compound & symmetry & case & method & contrast of the reflectance between polarisations at 633 nm [points] \\
\hline
MgHf$_4$N$_5$ & I4/m, No. 87 & wavelength: 633, thickness: 10 & DFT (PBEsol) & 16 \\